Ca4Ru6O19 in I23; r2SCAN meta-GGA; highest phonon frequency ω<sub>max</sub>: 730 cm⁻¹; average phonon frequency: 358 cm⁻¹; Debye temperature from the mean phonon frequency: 687 K; largest phonon band gap: 18 cm⁻¹; zero-point energy: 66.6 meV/atom; specific heat at constant volume at 298 K: 0.516 J/g·K
anti-Ruddlesden-Popper Ca<sub>4</sub>Sb<sub>2</sub>O in I4/mmm; r²SCAN+rVV10; highest phonon frequency ω<sub>max</sub>: 431 cm⁻¹; highest zone-center longitudinal optical phonon frequency: 399 cm⁻¹; average phonon frequency: 175 cm⁻¹; Debye temperature from the mean phonon frequency: 335 K; largest phonon band gap: 13 cm⁻¹; zero-point energy: 32.5 meV/atom
Ba<sub>2</sub>CaC<sub>6</sub>O<sub>6</sub>N<sub>6</sub> in R-3; r2SCAN meta-GGA; highest phonon frequency ω<sub>max</sub>: 1579 cm⁻¹; highest zone-center longitudinal optical phonon frequency: 1579 cm⁻¹; average phonon frequency: 646 cm⁻¹; Debye temperature from the mean phonon frequency: 1240 K; largest phonon band gap: 161 cm⁻¹; zero-point energy: 120.2 meV/atom
Ba<sub>2</sub>Bi<sub>2</sub>O<sub>5</sub> in P2<sub>1</sub>/c; r2SCAN meta-GGA; highest phonon frequency ω<sub>max</sub>: 625 cm⁻¹; highest zone-center longitudinal optical phonon frequency: 625 cm⁻¹; average phonon frequency: 225 cm⁻¹; Debye temperature from the mean phonon frequency: 432 K; largest phonon band gap: 23 cm⁻¹; zero-point energy: 41.9 meV/atom